Calculated properties

| formula | method | remark | work function of the parted electrode [eV] | unrelaxed work of separation [J/m²] |
|---|---|---|---|---|
| TiY on amorphous HfO2 | DFT-r2SCAN | a learned potential made the glass | 3.01 | 3.87 |
| interface between Re₃Ti and a-ZrO₂ | DFT-r2SCAN | a learned potential made the glass | 3.84 | 3.64 |
| interface between Ir₃W and a-ZrO₂ | DFT-r2SCAN | a learned potential made the glass | 4.88 | 2.24 |
| interface between HfRh and a-HfO₂ | DFT-r2SCAN | a learned potential made the glass | 3.62 | 3.22 |